First-principles data

At the CHGNet 0.3.0 (machine-learned potential) level, PdIn [Pm-3m] shows an average volume per atom of 18.1 A^3/atom.